| Compound | Symmetry | Case | Theory | Remark | Result |
|---|---|---|---|---|---|
| fluorinated m-HfO2(001) with 7.6 bridging F/nm² | - | Ru atom (bonded to 10 C) of intact adsorbed Ru(EtCp)2, surface coverage 0.95 nm⁻² | HSE06 ΔSCF on r2SCAN+rVV10 geometries | not checked against measurements; one of several forms of this termination; the surface is metastable, as it has a lower form; less sure for a transition metal in a compound | core-level Ru 3d5/2 binding-energy shift (relative to Ru bonded to 10 C in gaseous Ru(EtCp)2) 0.07 eV |
| one Ag adatom on the Ir(111) surface biaxially compressed by 3% | - | - | r2SCAN+rVV10 | - | nearest-neighbor Ir distance at the saddle point of the minimum-barrier hop 2.66 Å; z_TS − z_top(clean) for the lowest-barrier hop 2.29 Å; Bader charge at the saddle point for the most favorable hop 0.28 e; adatom local spin magnetic moment, magnitude, by Hirshfeld analysis at the saddle of the minimum-barrier hop 0.00 Bohr magnetons |
| ruthenium silicide (RuSi) | #221 | palladium diffusion by exchange with a vacancy, substituting for Si, as a complex with a vacant Si site | RPBE on r2SCAN geometries | not checked against measurements; activation energies built on it missed their lab check | barrier to long-range 3D migration 2.76 eV; E_saddle,max (solute hops) − E_min (solute–vacancy pair) 2.76 eV |
| bixbyite Y2O3 | - | diffusion of the N_O-V_O complex, path: the lowest for long-range travel, charge -1 | hybrid DFT (HSE06) | not checked against measurements | migration barrier 2.21 eV |